{"formula": "Co2ZnSrF8", "sg": "P2/m, No. 10", "xc": "r²SCAN+U", "energy above hull [meV/atom]": 75, "density [g/cm³]": 4.42}
{"formula": "PaN", "sg": "Fm-3m, No. 225", "xc": "r2SCAN", "states at the Fermi level [per eV per atom]": 0.55}
{"formula": "Mg3Ta2O8", "sg": "Cmce", "xc": "r2SCAN", "mean Bader charge (Mg) [e]": 1.77, "mean Bader charge (Ta) [e]": 2.83, "mean Bader charge (O) [e]": -1.37}
{"formula": "Tl2Au2ThTe4", "sg": "C2/m", "xc": "r²SCAN+rVV10", "energy of formation [eV/atom]": -0.61}
{"formula": "TaP3", "sg": "Imm2, No. 44", "xc": "r2SCAN", "unscreened plasma energy of free electrons [eV]": 1.65, "least unscreened plasma energy over polarisations [eV]": 1.09, "sunlight absorbed by an opaque piece [%]": 55, "daylight through a 10 nm film [%]": 32, "width of hyperbolic range [eV]": 0.00, "mean interband ε2 from 800 to 2500 nm": 14}
{"formula": "InPt5P", "sg": "P4/mmm, No. 123", "xc": "r2SCAN", "electrons per atom (filled shells, P 3p)": 3.5, "band centre from the Fermi level (filled shells, P 3p) [eV]": -6.44}
{"formula": "YAu2Al3", "sg": "P6/mmm", "xc": "r2SCAN", "mean Bader basin volume (Y) [Å³]": 16.5, "mean Bader basin volume (Au) [Å³]": 29.3, "mean Bader basin volume (Al) [Å³]": 12.1}
{"formula": "AlMg6Ba2", "sg": "C2/m, No. 12", "xc": "r2SCAN", "unscreened plasma energy of free electrons [eV]": 3.37, "least unscreened plasma energy over polarisations [eV]": 3.29, "lowest plasmon [eV]": 9.58, "plasmonic quality −ε1/ε2 at 633 nm": 0.60, "sunlight absorbed by an opaque piece [%]": 31, "daylight through a 10 nm film [%]": 28}
{"formula": "C28H24CoN4O10", "sg": "P-1, No. 2", "xc": "r²SCAN+rVV10", "electron mass (along [01−1]) [m_e]": 1.6, "electron mass (at 7° from [1−1−1]) [m_e]": 27}
{"formula": "SnMn4O8", "sg": "C2/m, No. 12", "xc": "r²SCAN+U", "bulk modulus [GPa]": 75}
{"formula": "Pa2CeNa3Se6", "sg": "C2/m, No. 12", "xc": "r²SCAN+rVV10", "nearest neighbours (Pa–Se) [Å]": 2.92, "nearest neighbours (Na–Se) [Å]": 2.95, "nearest neighbours (Ce–Se) [Å]": 2.99}
{"formula": "ErHoO2Se", "sg": "P21/m, No. 11", "xc": "r2SCAN", "mean Bader charge (Ho) [e]": 2.11, "mean Bader charge (Er) [e]": 2.11, "mean Bader charge (O) [e]": -1.40, "mean Bader charge (Se) [e]": -1.41}
{"formula": "Ca2C", "sg": "P4/mmm, No. 123", "xc": "r2SCAN", "bulk modulus [GPa]": 29}
{"formula": "ScHfPd4", "sg": "C2/m", "xc": "r2SCAN", "quadrupole coupling size (Hf) [MHz]": 497, "highest NQR line (Hf) [MHz]": 106}
{"formula": "PdZr2S4", "sg": "Fd-3m", "xc": "r2SCAN", "energy of formation [eV/atom]": -1.50}
{"formula": "Zn2LiKBr6", "sg": "C2/c, No. 15", "xc": "r²SCAN+rVV10 shifted to the HSE06 gap", "refractive index at 589 nm (along b)": 1.78, "refractive index at 589 nm (nearly perpendicular to the bc plane)": 1.79, "refractive index at 589 nm (at 7° from c)": 1.80}